Si3Ge2Sn (P3m1) (+1% equibiaxial strain in (0001), other strain components zero) was studied in PET-MAD-S 1.6 (machine-learned potential), where its lowest zone-center optical phonon frequency (negative if imaginary) equals 59.14 cm-1.